{"compound": "MnP-type RuP", "system": "at a pressure of 8 GPa", "method": "r²SCAN", "longest distance from P to its first shell of neighbours [Å]": 2.699, "change in volume [%]": -3.575}
{"compound": "Fe4Ni2GaPb", "space_group": "P-4m2", "method": "MS-B86bl", "density of states within about 0.2 eV of the Fermi level [states/eV per atom]": 0.534, "spin polarisation near the Fermi level [%]": -22.05, "largest spin moment on one atom [μB]": 2.798}
{"compound": "Cu₂HgPbSe₂Te₂", "space_group": "C2, monoclinic", "method": "r²SCAN", "density of states within about 0.2 eV of the Fermi level [states/eV per atom]": 0.243}
{"compound": "Ti₆ZnSn intermetallic", "space_group": "P4/mmm, tetragonal", "system": "+1.5% (001) biaxial strain, out-of-plane dimension fixed", "method": "PET-MAD-S 1.6 (machine-learned potential)", "energy relative to the unstrained cell [meV/atom]": 4.867, "mean in-plane stress, positive in tension [GPa]": 2.986}
{"compound": "ScCo₂Ga₄ intermetallic", "space_group": "I4/mmm, tetragonal", "system": "at a pressure of 8 GPa", "method": "MS0", "density of states within about 0.2 eV of the Fermi level [states/eV per atom]": 0.516, "spin polarisation near the Fermi level [%]": -34.07, "largest spin moment on one atom [μB]": 1.275}
{"compound": "Kr", "space_group": "Fm3̄m, cubic", "system": "at a pressure of 8 GPa", "method": "PET-OMat-S+D3(BJ) (machine-learned potential)", "volume [Å³ per atom]": 30.0}
{"compound": "NbW₃S₄Se₄", "space_group": "Imm2, orthorhombic", "system": "+1% uniaxial strain parallel to [001]", "method": "vdW-DF-C09", "calculated band gap [eV]": 0.00}
{"compound": "MnFe₇ intermetallic", "space_group": "Fm3̄m, cubic", "method": "GGA-PBEsol", "remark": "doubtful", "energy of formation [eV per atom]": 0.00}
{"compound": "NaBa₂O₆At", "space_group": "Fm3̄m, cubic", "method": "PET-MAD-S 1.6 (machine-learned potential)", "remark": "without LO-TO splitting", "top optical phonon [cm⁻¹]": 674}
{"compound": "AtBr₂Cl", "space_group": "Cmc2₁, orthorhombic", "method": "rVV10", "remark": "doubtful: it relaxed to a cell whose proportions differ from the given one's by over 8%", "calculated band gap [eV]": 0.82}
{"compound": "zirconium titanium selenide (Zr₃TiSe₈)", "space_group": "Cmmm, orthorhombic", "method": "GGA-PBEsol", "lowest optical phonon at the zone centre (negative if imaginary) [cm⁻¹]": 12.41}
{"compound": "GaInPAs", "space_group": "Pmm2, orthorhombic", "system": "at a pressure of 0.5 GPa", "method": "HSE", "volume [Å³ per atom]": 24.0}